Computed values

1. Hf on In's site near the interface of amorphous HfO2 on amorphous In2O3, 1.6 Å into the amorphous In2O3 from interface 1, at a site bonded to 6 O: HSE06 (remark: one site in one model; shallow levels aren't counted) charge state stable throughout the band gap of amorphous In2O3 1 e